crystal & symmetry & case & method & electron mobility μ$_{e}$ along the most favorable axis, from full electron–phonon matrix elements [cm² V⁻¹ s⁻¹] & basal-plane electron mobility (tetragonal, trigonal or hexagonal crystal) [cm² V⁻¹ s⁻¹] & electron mobility along [001] (tetragonal) or [0001] (trigonal or hexagonal) [cm² V⁻¹ s⁻¹] & electron weighted mobility μ$_{w}$ (mobility × DOS mass^(3/2)) [cm² V⁻¹ s⁻¹] & electron momentum scattering time [fs] & magnitude of the Seebeck coefficient at an electron concentration of 10¹⁸ cm⁻³ in that model [μV/K] \\
\hline
Si$_{3}$P$_{4}$ & I$\bar{4}$2m, No. 121 & carriers: electrons & PBEsol, with HSE06's band energies & 400 & 150 & 400 & 250 & 80 & 430 \\